{"formula": "elementary reaction Ta(CH₃O)₃N* + H* → Ta(CH₃O)₂N* + CH₃OH* on ε-TaN(101̄1) with N termination", "xc": "harmonic transition-state theory on rev-vdW-DF2", "remark": "this method missed its lab check on barriers; the saddle is only one stage's, and another may be higher; DFT didn't follow the whole path", "log10 k_fwd (s⁻¹ per site, unit coverages) at 200 °C": -8.9, "log10 k_fwd (s⁻¹ per site, unit coverages) at 300 °C": -5.0, "log10 k_fwd (s⁻¹ per site, unit coverages) at 400 °C": -2.3, "log10 of the site-normalized backward rate constant in s⁻¹ at unit coverages, 300 °C": 5.3}